DFT results

r2SCAN predicts that CuCd2GaO4 [I-42m] has a density of 6.322 g/cm³, a mean distance to the nearest neighbour of 1.974 Å, a lattice constant a of 4.848 Å, a lattice constant c of 9.435 Å and a mean distance from the Cu site to its 4 nearest neighbours of 2.106 Å. r2SCAN predicts that VMnF6 [R-3] (remark: not the ground state) has a density of 3.476 g/cm³, a mean distance to the nearest neighbour of 1.879 Å, a lattice constant a of 5.145 Å, a lattice constant c of 13.74 Å and a mean distance from the Mn site to its 6 nearest neighbours of 2.083 Å.